Computed values

1. TiN, titanium-site molybdenum (MoTi), 1 in 16: PBEsol lattice constant a 4.211 Å, mean distance from the doped site to its 6 nearest neighbours 2.144 Å, change in volume per atom 0.329 %